zinc-blende BeSe; DFT-PBEsol; atomic volume: 16.9 Å³ per atom
InNiBi (F-43m), (110) surface, 9.0 Å film; DFT-r2SCAN; WF: 4.28 eV
Mg2Zn8Se8TeS (C2); DFT-PBEsol (remark: doubtful: it relaxed to a cell whose proportions differ from the given one's by over 8%); formation energy referenced to the Imm2 phases of MgZn4Se4Te and MgZn4Se4S: 0.772 meV atom⁻¹
Ag, ruthenium substitutional (Ru_{Ag}), 1 out of 27; DFT-PBEsol (remark: doubtful); substitution energy E_sub: 1.93 eV
Ta2Ir2Au (P4/mbm); DFT-HSE06; electronic density of states near the Fermi level (within about 0.4 eV): 0.424 states/eV per atom; modulus of rigidity (Hill average): 85.39 GPa; polycrystalline Young's modulus (Hill): 230.1 GPa; elastic constant C11: 318.1 GPa; elastic constant C12: 228.4 GPa; elastic constant C13: 184.8 GPa
Mo3Ag (010) (Cmmm), 6.5 Å thin film; DFT-PBEsol; electronic density of states near the Fermi level (within about 0.2 eV): 0.920 states/eV per atom
MgHfAs2 (R-3m); PET-OMat-S (machine-learned potential); lowest zone-center optical phonon frequency (negative if imaginary): 94.49 cm⁻¹
Au2CuSn4 (C2/m), neutral tin self-interstitial (Sn_{i}), simulation box of 28 atoms; SG4; electronic density of states near the Fermi level (within about 0.4 eV): 0.386 states/eV per atom
Hf2Ta2C3 (R3m), neutral Ta vacancy (3-fold site), 28-atom cell; DFT-PBEsol (remark: doubtful: the average over energy may be far from the value at the Fermi level itself, and can even change the other way); electronic density of states near the Fermi level (within about 0.4 eV): 0.376 states/eV per atom
CdHg2Se2Te (100) (Cmc21), 13.2 Å thin film; DFT-r2SCAN; IP: 5.55 eV
ScAgGa (P63/mmc), tantalum atom occupying a scandium lattice site (Ta_{Sc}), 1 out of 12; DFT-r2SCAN; electronic density of states near the Fermi level (within about 0.4 eV): 0.501 states/eV per atom
HfZr12Zn3 (P4/mmm), neutral antisite zirconium on the zinc sublattice (Zr_{Zn}) (site 1 of 2), simulation box of 32 atoms; DFT-HSE06; electronic density of states near the Fermi level (within about 0.4 eV): 0.863 states/eV per atom
WNi3Zn2 (101) (P4/mmm), 10.3 Å thin film; MS0; WF: 4.40 eV
Cs2CuAuCl6 (I4/mmm), fluorine atom occupying a chlorine lattice site (F_{Cl}) (next to 1 Au), 1 out of 18; DFT-HSE06; substitution energy E_sub: -1.07 eV
Au4In (C2/m), neutral antisite indium on the gold sublattice (In_{Au}), simulation box of 30 atoms; DFT-HSE06; electronic density of states near the Fermi level (within about 0.4 eV): 0.219 states/eV per atom
Nb10PtAu (P-1); DFT-PBEsol; longitudinal sound velocity vl (polycrystalline): 5.118 km s⁻¹; vt (polycrystal): 2.359 km s⁻¹; Debye temperature from elastic constants: 306.0 K